Simulation summary

* cubic iridium (space group Fm-3m), single B-step kink (close-packed step, triangular microfacet) on (111), modeled as a stepped and kinked (17 19 9) surface, not reconstructed, inter-kink distance = 12.2 Å, terrace width = 7.8 Å: r²SCAN+rVV10 on rescaled PBEsol geometries (remark: this method missed its lab check; not converged with the slab's thickness or the k-mesh) kink creation energy 357 meV, mean thermal kink spacing x0 (independent-kink estimate, 25 °C) 150000 nm, mean thermal kink spacing x0 (independent-kink estimate, 200 °C) 860 nm, mean thermal kink spacing x0 (independent-kink estimate, 400 °C) 64 nm